According to DFT (LDA), orthorhombic ordered Hf0.5Ti0.5Si2 [#38] (-1.2% axial strain in the [100] direction) has a density of states within about 0.2 eV of the Fermi level of 0.233 states/eV per atom.
According to DFT-PBEsol, monoclinic MgInGaSnN4 [#6] has a lattice constant a of 5.464 Å, a lattice constant b of 3.364 Å, a lattice constant c of 5.925 Å, a density of 5.848 g/cm³, a mean distance to the nearest neighbour of 2.020 Å and a β of the conventional cell of 90.17 °.